[PBEsol] Bi1 O1 Sc2 [P4/nmm, no. 129]: phonon-limited resistivity along the most conductive direction at 300 K, including spin-orbit coupling = 31.27 μΩ·cm, ρ_max/ρ_min over crystal directions (SOC included) = 11.58, phonon-limited resistivity at 77 K from the Ziman formula, including spin-orbit coupling = 6.04 μΩ·cm, temperature coefficient of the phonon-limited resistivity at 300 K with spin-orbit coupling = 0.386 % per K, Drude scattering time τ at 300 K (with SOC) = 11.0 fs, PBEsol plasma energy including spin-orbit coupling = 3.15 eV